We ran rev-vdW-DF2//r²SCAN+rVV10 on the etch step (*O)2SiF2 + HF(g) + NH3(g) → (*O)SiF3 + *OH + NH3(g) (HF breaking the Si-O back bond, with NH3 as the proton's relay; once the site has reacted with 1 HF) on a-SiO₂ surface, OH coverage 4.1 nm⁻² (initial Si site coordination: 2 F at 1.57/1.57 Å + 2 O at 1.61/1.61 Å, A_cell = 1.45 nm²) (remark: not checked against measurements; a proton is already shared or passed in the adsorbed state; one patch of a glass that a learned potential made; one site of one small amorphous model; the surface is metastable, as it has a lower form) and found that its joint adsorption energy of both molecules prior to reaction, with negative values for bound states is -1.61 eV.

When the etch step (*N)2SiF2 + HF(g) + HF(g) → (*N)SiF3 + *NH + HF(g) (HF breaking the Si-N back bond, with a second HF as the proton's relay; once the site has reacted with 1 HF) on amorphous Si₃N₄ substrate covered with NH₂ at 4.3 per nm² and NH at 4.3 per nm² (Si site with initial bond lengths Si-F 1.59, 1.60 Å and Si-N 1.71, 1.73 Å, breaking the 1.71 Å bond, 1.16 nm² cell) is calculated with HSE06-D3(BJ)//r²SCAN+rVV10 (remark: not checked against measurements; a proton is already shared or passed in the adsorbed state; one patch of a glass that a learned potential made; one site of one small amorphous model; the surface is metastable, as it has a lower form), the simultaneous adsorption energy of both reactant molecules (below zero when bound) is -1.47 eV.